[B2GP-PLYP-D3(BJ)//ωB97X-D3(BJ)] gas-phase dissociative electron attachment e⁻ + Ru(allyl)(CO)2 → Ru(CO)2⁻ + allyl (remark: not checked against measurements): thermochemical threshold Eth(0 K) = 1.71 eV
[r²SCAN-D4//ωB97X-D3(BJ)] gas-phase dissociative electron attachment e⁻ + TiCpF → TiF⁻ + Cp (remark: not checked against measurements): thermochemical threshold Eth(0 K) = 3.56 eV